crystal; space group; functional; valence-band spin splitting Δv [meV]; valence-band spin-splitting coefficient α [eV Å]; CB spin splitting [meV]; coefficient α of the linear-in-k spin splitting in the conduction band [eV Å]
CsRbB2Cl8; P-3; r²SCAN with spin–orbit coupling; 0.00; 0.00; 0.00; 0.00
triclinic C8H8Ag2N6O11Zn; P-1; r²SCAN with spin–orbit coupling; 0.00; 0.00; 0.00; 0.00
Ba2Mg2Sb3; C2/m; r²SCAN with spin–orbit coupling; 0.00; 0.00; 0.00; 0.00
monoclinic Ag5Ba2Se6Y; C2/m; r²SCAN with spin–orbit coupling; 0.00; 0.00; 0.00; 0.00